RhCl3 adsorbed on Si-terminated MnP-type RhSi(011) (axes b < a < c) precovered with 7.6 CH3 per nm², supercell area of 1.58 nm²
functional: rev-vdW-DF2
remark: the layer rearranges into a higher form than its reference, and a lower one may exist; the search may have missed a lower arrangement of the layer
shortest bond from adsorbate Rh to surface Si: 2.29 Å
shortest bond from adsorbate Rh to surface Rh: 2.80 Å
shortest bond from adsorbate Cl to surface Rh: 2.64 Å
longest Rh-Cl bond length within the adsorbate: 2.40 Å